{"compound": "zinc-blende InP", "space_group": "F-43m", "system": "Mg on In's site next to O on P's site, charge 0, C3v symmetry", "method": "r2SCAN meta-GGA", "Mg–O bond length at the defect (64-site supercell, single k-point) [Å]": 2.107, "net spin magnetic moment [μ_B]": 0}